With PBEsol on r²SCAN+rVV10 geometries, we obtain for 180° domain wall on (010) in ferroelectric orthorhombic Pca2_1 Hf₀.₅Zr₀.₅O₂ with Y substituted for Hf at the wall (tetragonal pattern kept, polar layers in register, cation planes ordered alternately along c, -2% biaxial strain transverse to the polar axis, charge -1, defect at (0, 0, 0) (non-polar parent cell), 1 defect per 53 Å² of wall, path with O staying inside its cation tetrahedron) (remark: not checked against measurements; the wall slides freely from some places; uncorrected for its images' field, which can attract the wall) a highest overall energy barrier for domain-wall motion past the defect in the easier direction of 0.452 eV and an overall DW propagation barrier across the defect site (harder direction) of 0.526 eV.